* Mo6C5 in C2/m: SevenNet-0 (machine-learned potential) formation energy -0.12 eV/atom
* SnSiGe2 in P3m1: GGA-PBE formation energy 0.08 eV/atom
* CoNi2Cu2 in I4/mmm: WC (remark: doubtful: it includes the strain energy of another functional's geometry) formation energy 0.12 eV/atom
* PtAu in R-3m: optB88-vdW formation energy 0.02 eV/atom
* Mn3FeNi3O8 in C2/m: PBE+U formation energy -1.57 eV/atom
* Al2TaNbO8 in C2: GGA-PBEsol formation energy -2.94 eV/atom
* K5AgSe3 in P-62m: GGA-PBE formation energy -0.86 eV/atom
* Ni3SnTeO8 in Fdd2: PBE+U formation energy -1.29 eV/atom
* In2NP in P-6m2: PET-OMat-S (machine-learned potential) (remark: doubtful: it includes the strain energy of another functional's geometry) formation energy 0.69 eV/atom
* B2NP in P-6m2: rev-vdW-DF2 formation energy 0.11 eV/atom
* Mn5SbCo2O12 in C2/m: PBE+U formation energy -1.72 eV/atom
* TaVN2 in P-6: PET-OMAD-S (machine-learned potential) formation energy -1.26 eV/atom
* PtCd3Se3Te in P4/mmm: RPBE formation energy -0.25 eV/atom
* CuInBr4 in R-3m: MACE-MPA-0 (machine-learned potential) formation energy -0.56 eV/atom
* BaSnTe2 in R-3m: revPBE formation energy -1.08 eV/atom
* Sr2PbSnO6 in Fm-3m: GGA-PBEsol formation energy -1.98 eV/atom